DFT results

| crystal | symmetry | case | functional | remark | result |
|---|---|---|---|---|---|
| Cu<sub>8</sub>Te<sub>3</sub>SeS<sub>4</sub> | #1 | - | r²SCAN | - | volume 20 Å³ per atom |
| Hf3PtAl3Ge2 | P-62m | (10-10) surface, 5.9 Å film | SevenNet-0 (machine-learned potential) | - | surface energy 1.4 J/m² |
| Pt<sub>3</sub>In<sub>2</sub> | #194 | Ag<sub>Pt</sub> center, 1 out of 24 | r²SCAN | - | density of states within about 0.4 eV of the Fermi level 0.215 states/eV per atom |
| CaLaPt<sub>4</sub>In<sub>2</sub> | #187 | Ag<sub>Pt</sub> center (next to 3 Ca, 3 In, 1 La and 4 Pt), 1 out of 16 | vdW-DF3-opt2 | - | density of states within about 0.4 eV of the Fermi level 0.454 states/eV per atom |
| Zr<sub>4</sub>Co<sub>7</sub>Ge<sub>6</sub> | #229 | Sr<sub>Zr</sub> center, 1 out of 8 | LDA | - | density of states within about 0.4 eV of the Fermi level 0.542 states/eV per atom |
| TaAsTe | #71 | - | HSE06 | doubtful: it includes the strain energy of another functional's geometry | formation energy -0.4 eV per atom |
| Sn<sub>2</sub>AsTe | #164 | Sn<sub>As</sub><sup>×</sup> center (site 1 of 2), 36-atom supercell, referenced to the pure elements | MACE-MPA-0 (machine-learned potential) | - | formation energy 0.2 eV |
| Ti<sub>2</sub>WNi | #123 | - | EAM (force field) | - | bulk modulus 163 GPa |
| NbSe<sub>2</sub>Br<sub>2</sub> | #12 | ultrathin sheet, layer count 1 | MS1 | - | electron affinity 3.9 eV |
| CaMgS<sub>2</sub>(001) surface | #63 | 16.4 Å thick | rSCAN | - | electron affinity 1.8 eV |
| Rb2PdBr4Cl2 | I4/mmm | - | HSE06 | - | lattice constant a 7.388 Å; lattice constant c 10.53 Å; density 3.860 g/cm³; mean distance to the nearest neighbour 2.694 Å; shortest distance between two atoms 2.319 Å |
| LaRhPdP<sub>2</sub> | - | slab model of the (100) surface, thickness ≈ 8 Å, indices referred to the ordered cell, Y substituted for the outermost La | PBEsol | - | density of states within about 0.2 eV of the Fermi level 0.616 states/eV per atom |
| Rb<sub>2</sub>CaCl<sub>2</sub>I<sub>2</sub> | #139 | - | PET-MAD-S 1.6 (machine-learned potential) | - | volume 38 Å³ per atom |
| Ta<sub>2</sub>WB<sub>2</sub> | #127 | - | AM05 | - | density of states within about 0.2 eV of the Fermi level 0.225 states/eV per atom |
| FeCoAs<sub>4</sub> | #10 | Pb<sub>As</sub> center (next to 1 As, 2 Co and 1 Fe), 1 out of 16 | PBEsol | - | spin polarisation near the Fermi level 4.50 %; net spin moment of the cell 0.695 μB; largest spin moment on one atom 0.173 μB |
| tantalum tetratelluride | #15 | Zn<sub>Ta</sub> center, 1 out of 6 | PBEsol | doubtful | substitution energy 1.9 eV |